Relaxed structures from a DFT study of S on Te's site at the Te core of the 30° Shockley partial in CdTe (F-43m)

They can include metastable forms and reference structures, such as a clean host or a free molecule. Learned potentials proposed many of the starting structures, and made any amorphous part.

The defect in the dipole's cell (Cd288STe287, charge +2), relaxed in r2SCAN:
576
Lattice="24.8616 -22.7179 1.0841 23.4425 22.7179 -1.3517 0 0 18.5481" pbc="T T T"
Cd 33.18 11.876 -0.654
Cd 17.1 11.758 -0.561
Te 17.135 14.616 -0.554
Te 27.874 7.08 -0.457
Cd 22.463 7.971 -0.456
Cd 30.531 8.057 -0.529
Te 22.473 10.819 -0.492
Te 30.521 10.888 -0.547
Cd 25.148 11.785 -0.489
Te 25.187 14.628 -0.461
Cd 19.829 15.548 -0.473
Cd 27.861 15.603 -0.501
Cd 27.935 4.247 -0.362
Te 19.898 18.399 -0.387
Te 27.94 18.442 -0.412
Cd 22.594 19.362 -0.368
Te 22.802 -0.49 -0.095
Te 30.877 -0.506 -0.136
Cd 25.468 0.455 -0.131
Cd 33.489 0.518 -0.138
Cd 17.201 0.358 -0.002
Te 28.433 -4.267 0.072
Cd 22.998 -3.32 0.095
Cd 31.109 -3.343 0.105
Te 20.328 -4.247 0.205
Te 36.632 -4.209 0.199
Cd 20.423 -7.078 0.274
Cd 36.609 -7.093 0.31
Te 17.739 -7.983 0.427
Cd 15.044 -3.095 0.511
Cd 12.431 -7.07 0.633
Cd 39.343 -3.388 0.607
Te 12.449 -4.245 0.737
Te 9.754 -8.016 0.752
Cd 7.173 -3.293 0.867
Te 39.601 -0.51 0.915
Te 47.613 -0.511 0.856
Cd 12.893 0.406 0.873
Cd 44.962 0.456 0.919
S 15.143 -0.651 0.973
Te 7.383 -0.455 0.985
Cd 4.708 0.485 1.073
Te 4.89 3.321 1.303
Cd 7.589 4.258 1.3
Cd 39.953 4.371 1.325
Te 13.017 3.235 1.381
Te 7.654 7.104 1.407
Te 39.926 7.175 1.413
Cd 10.35 8.025 1.479
Cd 37.239 0.756 1.563
Te 37.251 3.511 1.635
Cd 34.531 8.126 1.631
Cd 13.072 11.798 1.62
Cd 15.718 4.118 1.707
Te 15.742 6.984 1.708
Te 34.531 10.941 1.653
Te 31.892 7.114 1.785
Cd 18.425 7.946 1.806
Te 18.44 10.801 1.763
Te 26.499 10.852 1.828
Cd 21.123 11.755 1.822
Cd 29.168 11.824 1.775
Te 21.164 14.604 1.844
Te 29.193 14.659 1.813
Te 21.224 3.259 1.923
Cd 31.928 4.292 1.864
Te 23.838 7.055 1.869
Cd 26.509 8.015 1.857
Cd 23.845 15.568 1.859
Te 23.919 18.411 1.943
Cd 26.6 19.391 1.907
Te 29.3 3.291 1.959
Cd 23.897 4.217 1.963
Te 26.871 -0.499 2.174
Te 34.872 -0.502 2.192
Cd 21.437 0.431 2.227
Cd 29.519 0.466 2.164
Te 18.778 -0.503 2.332
Cd 24.405 -18.457 2.437
Te 24.391 -4.27 2.397
Te 32.503 -4.258 2.436
Cd 27.059 -3.331 2.378
Te 21.723 -19.433 2.516
Te 24.474 -15.622 2.53
Cd 27.155 -14.663 2.485
Te 27.181 -11.823 2.524
Cd 29.863 -10.882 2.521
Te 29.858 -8.035 2.492
Cd 24.466 -7.105 2.498
Cd 32.543 -7.117 2.533
Cd 35.196 -3.37 2.48
Cd 19.175 -14.634 2.625
Te 35.243 -11.838 2.586
Cd 21.831 -10.877 2.582
Te 37.954 -8.05 2.646
Te 21.794 -8.048 2.566
Cd 19.005 -3.314 2.553
Te 19.151 -11.813 2.671
Cd 40.654 -7.159 2.845
Cd 16.417 -7.056 2.78
Te 16.34 -4.233 2.821
Cd 13.771 -10.859 2.865
Te 13.757 -8.037 2.937
Te 40.711 -4.294 2.924
Cd 43.426 -3.375 3.015
Cd 8.417 -7.078 3.079
Cd 11.151 -3.282 3.076
Te 8.476 -4.246 3.184
Te 11.398 -0.451 3.209
Te 43.606 -0.526 3.226
Cd 40.993 0.506 3.24
Cd 8.721 0.487 3.321
Te 3.32 -0.484 3.364
Cd 0.658 0.469 3.439
Te 8.926 3.32 3.628
Te 41.186 3.311 3.627
Cd 11.642 4.217 3.677
Cd 38.584 8.1 3.747
Te 11.689 7.066 3.805
Te 35.895 7.206 3.938
Cd 35.853 4.409 3.968
Cd 14.39 7.961 4.007
Te 14.41 10.824 3.951
Cd 33.171 11.85 3.981
Te 17.127 3.168 4.104
Te 19.785 7.008 4.138
Cd 30.532 8.049 4.106
Te 22.469 10.817 4.144
Te 30.511 10.878 4.088
Cd 17.098 11.756 4.073
Cd 25.144 11.782 4.147
Te 17.133 14.614 4.081
Cd 27.849 15.598 4.135
Te 33.28 3.318 4.19
Cd 19.818 4.158 4.217
Te 27.874 7.08 4.176
Cd 22.465 7.971 4.182
Te 25.176 14.625 4.175
Cd 19.826 15.547 4.161
Te 19.894 18.398 4.247
Te 27.91 18.437 4.223
Te 25.291 3.286 4.285
Cd 27.947 4.25 4.27
Cd 22.587 19.364 4.264
Te 22.902 -0.507 4.498
Te 30.874 -0.506 4.499
Cd 25.55 0.463 4.488
Cd 33.487 0.513 4.499
Cd 28.407 -18.447 4.705
Te 28.43 -4.265 4.705
Cd 23.065 -3.335 4.725
Cd 31.108 -3.344 4.739
Cd 17.599 0.428 4.74
Te 25.72 -19.415 4.75
Cd 20.431 -18.449 4.841
Te 28.486 -15.607 4.801
Cd 31.173 -14.659 4.804
Te 31.211 -11.812 4.842
Cd 25.836 -10.882 4.842
Te 25.816 -8.043 4.819
Cd 28.493 -7.108 4.804
Te 20.414 -4.309 4.811
Te 36.63 -4.207 4.836
Te 20.471 -15.621 4.936
Cd 23.152 -14.665 4.853
Te 23.158 -11.831 4.898
Cd 33.902 -10.885 4.9
Te 33.917 -8.025 4.862
Cd 20.464 -7.138 4.904
Cd 36.607 -7.091 4.949
Cd 17.814 -10.923 5.009
Te 17.8 -8.103 5.023
Te 15.119 -11.802 5.168
Cd 39.343 -3.388 5.244
Cd 12.41 -7.136 5.269
Cd 15.096 -3.499 5.255
Te 9.73 -8.044 5.391
Te 12.402 -4.309 5.392
Cd 7.136 -3.295 5.504
Te 47.609 -0.509 5.48
Te 7.292 -0.454 5.601
Te 39.605 -0.51 5.556
Cd 44.958 0.459 5.553
Cd 4.63 0.496 5.692
Cd 12.441 0.512 5.651
Te 4.87 3.326 5.942
Cd 7.566 4.276 5.939
Te 12.986 3.283 6.033
Cd 39.953 4.363 5.964
Te 7.645 7.117 6.042
Te 15.049 -0.675 6.063
Te 39.926 7.166 6.052
Cd 10.347 8.017 6.123
Cd 37.24 0.75 6.205
Te 37.249 3.506 6.274
Te 15.732 6.974 6.342
Cd 34.529 8.11 6.269
Te 34.522 10.924 6.29
Cd 13.07 11.796 6.257
Cd 15.736 4.108 6.376
Te 31.889 7.108 6.422
Cd 18.416 7.944 6.443
Te 18.435 10.799 6.398
Cd 29.166 11.816 6.413
Cd 31.93 4.287 6.503
Te 23.849 7.069 6.505
Cd 26.521 8.02 6.494
Te 26.497 10.854 6.465
Cd 21.118 11.753 6.459
Te 21.157 14.603 6.48
Te 29.174 14.649 6.451
Cd 23.838 15.567 6.495
Cd 26.58 19.393 6.547
Te 21.265 3.277 6.55
Te 29.301 3.29 6.596
Cd 23.936 4.236 6.593
Te 23.903 18.41 6.58
Te 26.882 -0.494 6.83
Te 34.869 -0.502 6.832
Cd 21.682 0.48 6.839
Cd 29.531 0.467 6.809
Te 19.066 -0.568 6.941
Cd 27.078 -3.327 7.021
Cd 24.398 -18.453 7.072
Cd 27.149 -14.658 7.12
Te 29.852 -8.031 7.131
Cd 24.476 -7.109 7.143
Te 24.412 -4.273 7.05
Te 32.498 -4.255 7.075
Cd 35.192 -3.369 7.118
Te 21.716 -19.429 7.154
Te 24.468 -15.617 7.169
Te 27.174 -11.817 7.163
Te 35.241 -11.843 7.224
Cd 21.833 -10.889 7.228
Cd 29.857 -10.878 7.157
Te 21.806 -8.059 7.224
Cd 32.538 -7.114 7.171
Cd 19.128 -3.403 7.157
Cd 19.18 -14.652 7.272
Te 19.156 -11.834 7.331
Te 37.954 -8.052 7.282
Cd 16.474 -7.324 7.392
Te 16.537 -4.507 7.426
Cd 13.764 -10.895 7.504
Cd 40.654 -7.16 7.481
Te 13.754 -8.074 7.574
Te 40.711 -4.294 7.561
Cd 8.398 -7.104 7.719
Cd 43.427 -3.374 7.653
Cd 11.094 -3.338 7.723
Te 8.424 -4.273 7.816
Te 11.097 -0.496 7.904
Te 43.613 -0.525 7.866
Cd 40.999 0.505 7.881
Te 3.289 -0.481 8.005
Cd 8.476 0.541 7.982
Cd 0.631 0.47 8.077
Te 8.897 3.342 8.271
Te 41.186 3.311 8.268
Cd 11.632 4.215 8.358
Cd 38.585 8.093 8.386
Te 11.682 7.063 8.456
Cd 35.853 4.405 8.608
Te 35.895 7.202 8.579
Cd 14.388 7.955 8.647
Te 14.408 10.819 8.586
Cd 33.178 11.857 8.619
Te 17.207 3.219 8.724
Cd 30.539 8.054 8.746
Te 30.518 10.882 8.726
Cd 17.096 11.755 8.711
Te 17.133 14.613 8.718
Te 33.279 3.317 8.831
Te 19.804 7.044 8.771
Te 27.881 7.085 8.815
Cd 22.485 7.992 8.821
Te 22.473 10.833 8.782
Cd 25.15 11.788 8.786
Te 25.17 14.628 8.813
Cd 19.826 15.547 8.801
Cd 27.842 15.595 8.776
Te 15.104 -0.693 8.892
Te 25.301 3.293 8.926
Cd 19.885 4.206 8.853
Cd 27.956 4.256 8.908
Te 19.893 18.398 8.886
Te 27.888 18.432 8.861
Cd 22.587 19.365 8.909
Cd 33.487 0.513 9.142
Te 22.931 -0.497 9.194
Te 30.872 -0.504 9.15
Cd 17.737 0.461 9.201
Cd 25.577 0.472 9.157
Cd 28.389 -18.438 9.343
Te 25.706 -19.414 9.386
Te 28.48 -15.599 9.436
Cd 31.166 -14.652 9.444
Cd 28.492 -7.106 9.448
Te 28.431 -4.262 9.357
Cd 23.092 -3.329 9.377
Cd 31.109 -3.341 9.383
Cd 20.431 -18.447 9.486
Cd 23.151 -14.663 9.498
Te 31.209 -11.806 9.478
Cd 25.834 -10.88 9.487
Cd 33.901 -10.884 9.535
Te 25.814 -8.039 9.472
Te 33.917 -8.023 9.498
Te 20.442 -4.303 9.493
Te 36.63 -4.206 9.473
Te 20.47 -15.619 9.593
Te 23.156 -11.828 9.551
Cd 20.472 -7.134 9.555
Cd 36.606 -7.09 9.585
Cd 17.826 -10.95 9.683
Te 17.824 -8.133 9.725
Cd 15.14 -3.514 9.663
Te 15.124 -11.811 9.809
Cd 12.424 -7.113 9.907
Cd 39.343 -3.388 9.881
Te 9.745 -8.037 10.023
Te 12.438 -4.283 10.006
Cd 7.112 -3.307 10.146
Te 47.617 -0.508 10.135
Te 39.606 -0.51 10.194
Cd 12.537 0.464 10.16
Cd 44.964 0.456 10.197
Te 7.197 -0.468 10.284
Cd 4.555 0.505 10.356
Te 13.056 3.222 10.648
Te 4.851 3.332 10.577
Cd 7.546 4.288 10.588
Cd 39.955 4.369 10.605
Te 7.638 7.127 10.682
Te 39.927 7.172 10.696
Cd 37.244 0.754 10.846
Cd 10.342 8.024 10.771
Te 37.252 3.51 10.915
Cd 34.532 8.12 10.907
Te 34.53 10.935 10.928
Cd 13.072 11.797 10.892
Cd 15.796 4.098 11.021
Te 15.74 6.97 10.971
Te 18.437 10.806 11.036
Cd 31.93 4.29 11.143
Te 23.854 7.07 11.143
Te 31.893 7.113 11.063
Cd 18.418 7.95 11.081
Cd 26.525 8.022 11.133
Te 26.503 10.857 11.102
Cd 21.12 11.758 11.1
Cd 29.171 11.821 11.05
Te 21.159 14.608 11.12
Te 29.184 14.654 11.084
Cd 23.841 15.569 11.139
Te 21.265 3.284 11.195
Te 29.3 3.293 11.239
Cd 23.935 4.234 11.234
Te 23.908 18.412 11.223
Cd 26.587 19.393 11.197
Te 26.875 -0.491 11.505
Te 34.873 -0.5 11.473
Cd 21.555 0.465 11.477
Cd 29.525 0.47 11.462
Te 18.91 -0.501 11.57
Cd 24.397 -18.453 11.715
Te 24.404 -4.262 11.72
Te 32.501 -4.255 11.715
Cd 27.073 -3.325 11.673
Te 21.717 -19.432 11.796
Te 24.471 -15.618 11.81
Cd 27.152 -14.659 11.764
Te 27.178 -11.818 11.803
Cd 29.86 -10.879 11.798
Te 29.856 -8.031 11.77
Cd 24.469 -7.099 11.794
Cd 32.54 -7.114 11.809
Cd 35.195 -3.368 11.756
Cd 19.054 -3.334 11.768
Cd 19.178 -14.638 11.93
Te 35.241 -11.839 11.861
Cd 21.829 -10.873 11.879
Te 37.955 -8.051 11.917
Te 21.797 -8.042 11.891
Te 19.154 -11.819 12.017
Cd 16.458 -7.157 12.014
Te 16.431 -4.342 12.011
Cd 13.772 -10.872 12.136
Cd 40.655 -7.161 12.119
Te 13.77 -8.052 12.204
Te 40.712 -4.295 12.198
Cd 8.408 -7.093 12.349
Cd 43.428 -3.376 12.292
Cd 11.114 -3.284 12.342
Te 8.448 -4.264 12.435
Te 11.174 -0.459 12.461
Te 43.613 -0.527 12.506
Cd 41.001 0.507 12.518
Cd 8.546 0.521 12.576
Te 3.299 -0.484 12.697
Cd 0.64 0.467 12.739
Te 8.914 3.335 12.887
Te 41.189 3.312 12.907
Cd 11.659 4.176 12.962
Cd 38.588 8.119 13.025
Te 11.693 7.038 13.076
Cd 35.855 4.419 13.245
Te 35.9 7.217 13.218
Te 14.409 10.82 13.22
Te 14.941 -0.619 13.304
Cd 14.39 7.954 13.273
Cd 33.176 11.861 13.255
Te 17.202 3.232 13.38
Te 19.807 7.052 13.407
Cd 30.533 8.053 13.384
Te 22.48 10.838 13.419
Te 30.517 10.882 13.364
Cd 17.097 11.755 13.35
Cd 25.157 11.795 13.423
Te 17.134 14.614 13.357
Cd 19.826 15.547 13.441
Cd 27.86 15.604 13.413
Te 33.282 3.323 13.469
Cd 19.868 4.21 13.491
Cd 27.942 4.248 13.55
Te 27.876 7.08 13.455
Cd 22.488 7.996 13.456
Te 25.186 14.635 13.451
Te 19.896 18.398 13.526
Te 27.927 18.442 13.498
Te 25.284 3.288 13.572
Cd 22.591 19.361 13.551
Te 22.823 -0.481 13.85
Te 30.877 -0.503 13.792
Cd 25.488 0.461 13.801
Cd 33.49 0.518 13.782
Cd 17.449 0.41 13.876
Te 25.71 -19.416 14.026
Cd 28.393 -18.442 13.992
Te 28.433 -4.264 14
Cd 23.027 -3.312 14.02
Cd 31.11 -3.341 14.022
Cd 20.434 -18.448 14.127
Te 28.484 -15.603 14.078
Cd 23.154 -14.66 14.138
Cd 31.17 -14.655 14.092
Te 31.213 -11.808 14.117
Cd 25.839 -10.88 14.126
Te 25.818 -8.04 14.111
Te 33.92 -8.023 14.135
Cd 28.495 -7.107 14.087
Te 20.359 -4.247 14.128
Te 36.632 -4.208 14.109
Te 20.475 -15.619 14.237
Te 23.161 -11.826 14.191
Cd 33.904 -10.883 14.175
Cd 20.431 -7.08 14.197
Cd 36.61 -7.091 14.222
Cd 17.799 -10.836 14.328
Cd 15.059 -3.223 14.299
Te 15.122 -11.781 14.449
Te 17.758 -8.008 14.38
Cd 12.419 -7.102 14.527
Cd 39.344 -3.388 14.518
Te 12.431 -4.283 14.618
Te 9.743 -8.034 14.656
Cd 12.786 0.435 14.746
Cd 7.158 -3.294 14.775
Te 39.605 -0.51 14.828
Te 47.614 -0.513 14.784
Cd 44.962 0.452 14.838
Te 7.33 -0.457 14.943
Cd 4.666 0.491 15.011
Te 4.881 3.326 15.212
Cd 7.581 4.27 15.218
Cd 39.957 4.378 15.239
Te 13.034 3.249 15.291
Te 7.653 7.113 15.32
Te 39.928 7.182 15.329
Cd 10.358 8.011 15.391
Cd 37.246 0.761 15.479
Te 37.254 3.517 15.549
Cd 34.532 8.133 15.545
Cd 13.074 11.793 15.529
Cd 15.746 4.138 15.629
Te 15.742 7.002 15.61
Te 34.533 10.948 15.567
Te 31.894 7.117 15.7
Cd 18.427 7.953 15.72
Te 18.442 10.809 15.675
Te 26.505 10.856 15.74
Cd 21.125 11.76 15.737
Cd 29.173 11.827 15.688
Te 29.199 14.662 15.723
Te 21.233 3.281 15.838
Cd 31.925 4.293 15.779
Te 23.845 7.061 15.781
Cd 26.515 8.019 15.771
Te 21.167 14.609 15.758
Cd 23.849 15.57 15.774
Cd 26.61 19.391 15.829
Te 29.296 3.292 15.876
Cd 23.909 4.223 15.878
Te 23.926 18.413 15.859
Te 26.852 -0.494 16.121
Te 34.88 -0.499 16.108
Cd 21.407 0.458 16.143
Cd 29.504 0.468 16.089
Te 24.379 -4.26 16.34
Cd 27.051 -3.327 16.303
Te 18.727 -0.472 16.259
Te 21.723 -19.437 16.432
Cd 24.403 -18.458 16.355
Te 24.476 -15.623 16.445
Cd 27.156 -14.663 16.404
Te 27.184 -11.823 16.438
Cd 29.865 -10.881 16.436
Te 29.862 -8.035 16.406
Cd 24.459 -7.096 16.423
Cd 32.545 -7.114 16.445
Te 32.507 -4.256 16.35
Cd 35.199 -3.368 16.393
Cd 18.978 -3.299 16.428
Te 35.246 -11.848 16.494
Cd 21.825 -10.857 16.507
Te 21.783 -8.026 16.508
Cd 19.173 -14.61 16.555
Te 19.144 -11.787 16.629
Te 37.955 -8.054 16.555
Cd 16.389 -6.986 16.679
Te 16.294 -4.149 16.688
Cd 13.772 -10.843 16.776
Te 13.751 -8.02 16.845
Cd 40.655 -7.161 16.756
Te 40.711 -4.295 16.835
Cd 43.426 -3.377 16.929
Cd 8.425 -7.077 16.987
Cd 11.161 -3.294 16.965
Te 8.483 -4.246 17.079
Te 11.446 -0.464 17.095
Te 43.606 -0.528 17.143
Cd 8.772 0.491 17.224
Cd 40.995 0.508 17.153
Te 3.329 -0.485 17.318
Cd 0.666 0.466 17.369
Te 8.945 3.324 17.527
Te 41.188 3.313 17.54
Cd 11.668 4.207 17.601
Te 11.698 7.061 17.719
Cd 38.589 8.123 17.659
Cd 35.854 4.421 17.879
Te 35.901 7.218 17.851
Cd 14.397 7.963 17.92
Te 14.412 10.827 17.862
Te 17.122 3.178 17.998
Te 19.785 7.007 18.047
Te 33.283 3.323 18.102
Cd 19.804 4.152 18.134
Te 25.277 3.284 18.208
Cd 28.412 -18.451 18.623
Te 25.725 -19.417 18.663
Te 28.491 -15.61 18.715
Cd 31.178 -14.662 18.724
Te 25.819 -8.044 18.733
Cd 28.495 -7.11 18.717
Cd 20.433 -18.448 18.756
Cd 23.155 -14.663 18.767
Te 23.163 -11.829 18.809
Te 31.216 -11.815 18.755
Cd 25.84 -10.882 18.756
Cd 33.906 -10.887 18.805
Te 33.921 -8.027 18.771
Te 20.475 -15.62 18.851
Cd 17.79 -10.813 18.94
Te 15.121 -11.777 19.081
